DFT results

crystal	case	theory	⁶⁹Ga quadrupolar coupling constant CQ [MHz]	asymmetry of the EFG tensor	Voronoi spin population of the atom [electrons]	s-projected spin magnetization within the atom's PAW sphere [electrons]	atomic p spin population ρp (PAW sphere) [electrons]	Nd↑ − Nd↓ in the atom's PAW sphere [electrons]
GaN	substitutional boron on the gallium site neighboring substitutional manganese on the gallium site, charge -1, spin 5/2, about C1 symmetry, nucleus: Ga with 4 N at 1.91 to 1.96 Å, 3.25 Å from the atom with the most spin	HSE06	-12.5	0.20	0.009	0.002	0.003	0.002